Computed values

Within ωB97X-D3(BJ), the transition state of the gas-phase ligand exchange PtH2(MeCp)(CH3) + AlH3 → PtH3(MeCp) + AlH2(CH3) (singlet path, step 2 of 2) is found to have a MBO(H–Al) for the longer additional inter-reactant bond of 0.15 and a q$_{Hirshfeld}$ (first reactant fragment) of 0.06 e.